Calculated properties

Task: estimate the r2SCAN+rVV10 result for Ca$_2$SnS$_4$ [Ama2].
Answer: hole mass (along b) 1.0 m_e, hole mass (along a) 1.1 m_e and hole mass (along c) 3.7 m_e